First-principles data

rocksalt ZrN, r2SCAN-optimized structure
functional: RPA
binding energy per atom relative to free atoms: 7.20 eV/atom
measured: cohesive energy = 335 kcal/mol, or 7.26 eV per atom

NaIn(TeO3)2 (Pbca)
functional: r2SCAN
binding energy per atom relative to free atoms: 3.96 eV/atom